compound	symmetry	system	observed	method	result
B2 AuMg	Pm-3m	+3.6% uniaxial strain along [001], other dimensions held	-	PET-OMat-S (machine-learned potential)	wavenumber of the lowest-lying optical phonon at the Brillouin zone centre (negative if imaginary) 170.5 cm^-1
TiNbCo6	No. 123	-	-	SevenNet-l3i5 (machine-learned potential)	wavenumber of the lowest-lying optical phonon at the Brillouin zone centre (negative if imaginary) 111.0 cm^-1
NiCl2	-	sheet, -1.2% biaxial strain in its plane	-	PBE+U	wavenumber of the lowest-lying optical phonon at the Brillouin zone centre (negative if imaginary) 154.6 cm^-1
La2O3	No. 164	-	-	PET-OMat-S (machine-learned potential)	wavenumber of the lowest-lying optical phonon at the Brillouin zone centre (negative if imaginary) 97.69 cm^-1
ordered Mg0.25Zn0.75O	No. 38	-	-	DFT-PBE	wavenumber of the lowest-lying optical phonon at the Brillouin zone centre (negative if imaginary) 63.31 cm^-1
LuSc2N3	P-3m1	-	-	PET-OMat-S (machine-learned potential)	wavenumber of the lowest-lying optical phonon at the Brillouin zone centre (negative if imaginary) 125.3 cm^-1
ordered AlP0.25As0.75	No. 156	-	-	SevenNet-0 (machine-learned potential)	wavenumber of the lowest-lying optical phonon at the Brillouin zone centre (negative if imaginary) 62.96 cm^-1
RuPt2Ni	No. 123	-1.2% [110] uniaxial strain	-	DFT-PBE	wavenumber of the lowest-lying optical phonon at the Brillouin zone centre (negative if imaginary) 107.1 cm^-1
1T-SnSe2	-	under biaxial strain of -0.5% in the (0001) plane	-	PBE+D3(BJ)	wavenumber of the lowest-lying optical phonon at the Brillouin zone centre (negative if imaginary) 122.8 cm^-1
AlInO3	No. 161	uniaxial strain ∥ [11-20]: -4.5%, transverse dimensions constant	-	DFT (LDA)	wavenumber of the lowest-lying optical phonon at the Brillouin zone centre (negative if imaginary) 154.0 cm^-1
hcp Hf	No. 194	-	-	DFT-PBEsol	wavenumber of the lowest-lying optical phonon at the Brillouin zone centre (negative if imaginary) 78.43 cm^-1
Ge3SSeTe	No. 8	-	-	PET-MAD-S 1.6 (machine-learned potential)	wavenumber of the lowest-lying optical phonon at the Brillouin zone centre (negative if imaginary) 68.60 cm^-1
AgCrTe2	No. 160	+3% equibiaxial strain in (0001), other strain components zero	-	DFT-PBE	wavenumber of the lowest-lying optical phonon at the Brillouin zone centre (negative if imaginary) 48.87 cm^-1
HfSiO4	No. 187	-4.5% equibiaxial strain in (0001), other strain components zero	unstrained HfSiO4 (phase not stated): electronic permittivity = 3.8	DFT-PBEsol	wavenumber of the lowest-lying optical phonon at the Brillouin zone centre (negative if imaginary) -198.5 cm^-1; mean clamped-ion dielectric constant 2.244; long-wavelength refractive index n∞ averaged over polarisation directions 1.498; extraordinary minus ordinary refractive index 0.016
Co2NiSi6	No. 164	under biaxial strain of -1.2% in the (0001) plane	-	SevenNet-0 (machine-learned potential)	wavenumber of the lowest-lying optical phonon at the Brillouin zone centre (negative if imaginary) 69.49 cm^-1
NbSnS4	P-6m2	-	-	DFT (LDA)	wavenumber of the lowest-lying optical phonon at the Brillouin zone centre (negative if imaginary) 36.25 cm^-1
InB2Sb3	No. 44	-	-	PET-MAD-S 1.6 (machine-learned potential)	wavenumber of the lowest-lying optical phonon at the Brillouin zone centre (negative if imaginary) 64.15 cm^-1
ordered W0.5Mo0.5Se2	No. 59	-3% [001] uniaxial strain	-	GFN1-xTB (tight binding)	wavenumber of the lowest-lying optical phonon at the Brillouin zone centre (negative if imaginary) 21.44 cm^-1
InAlN2	P3m1	+1.5% biaxial strain in the (0001) plane, other dimensions held	-	DFT-PBE	wavenumber of the lowest-lying optical phonon at the Brillouin zone centre (negative if imaginary) 147.5 cm^-1
hexagonal close-packed Li	-	[11-20], [1-100] shear strain component = +1.8%	-	MEAM (force field)	wavenumber of the lowest-lying optical phonon at the Brillouin zone centre (negative if imaginary) 123.1 cm^-1
ordered Si0.25Ge0.75	No. 187	-1% [1-100] uniaxial strain	-	GFN1-xTB (tight binding)	wavenumber of the lowest-lying optical phonon at the Brillouin zone centre (negative if imaginary) 43.75 cm^-1
ordered In0.75Ga0.25P0.25Sb0.5As0.25	No. 25	-2% [001] uniaxial strain	-	DFT-PBEsol	wavenumber of the lowest-lying optical phonon at the Brillouin zone centre (negative if imaginary) 38.82 cm^-1
AlBNAs	No. 25	-	-	PET-OMat-S (machine-learned potential)	wavenumber of the lowest-lying optical phonon at the Brillouin zone centre (negative if imaginary) 149.0 cm^-1
W2MoVS8	No. 25	-	-	GFN1-xTB (tight binding)	wavenumber of the lowest-lying optical phonon at the Brillouin zone centre (negative if imaginary) 20.06 cm^-1